Computed values

According to r2SCAN, a (100) slab of AlNaSi (P4/nmm) (8.2-Å-thick slab) has a VBM depth below vacuum of 3.39 eV.

According to HSE06@PBE, the (11-20) surface of Al2O3 (R3m) (6.1 Å film) has a VBM depth below vacuum of 8.04 eV.

At the r2SCAN level, the (010) surface of SnGeN2 (Ima2) (3.8 Å film) shows a VBM depth below vacuum of 5.17 eV.

At the PBEsol level, a (010)-oriented slab of LaBO3 (~8 Å thick, outermost O replaced by Se) shows a VBM depth below vacuum of 5.10 eV.

According to PBE+D4, a sheet of InSe (R3m) (1 layer) has a VBM depth below vacuum of 6.08 eV.

At the revPBE+D3(BJ) level, a (110) slab of antifluorite Na2Te (10.4-Å-thick slab) shows a VBM depth below vacuum of 4.56 eV.

At the PBE level, a (11-20) slab of wurtzite MgTe (P63mc) (4.6-Å-thick slab) shows a VBM depth below vacuum of 5.97 eV.

At the LAK level, a (001)-oriented slab of ordered Sn0.5Ge0.5O2 (film thickness ca. 8 Å, Miller indices {101} in the underlying tetragonal lattice, S substitution at the outermost O positions) shows a VBM depth below vacuum of 6.65 eV.

According to LAK, a (001) slab of rutile-type ZrO2 (P42/mnm) (8.1-Å-thick slab) has a VBM depth below vacuum of 5.48 eV.

According to PBE, an isolated sheet of Mo2WS3Se3 (Cm) (2 ML) (remark: doubtful) has a VBM depth below vacuum of 4.91 eV.

According to LDA, a (111) slab of antifluorite K2S (4.2-Å-thick slab) has a VBM depth below vacuum of 3.44 eV.

According to HSE06@PBE, the (010) surface of SnGe2STe2 (Cm) (4.2 Å film) has a VBM depth below vacuum of 5.19 eV.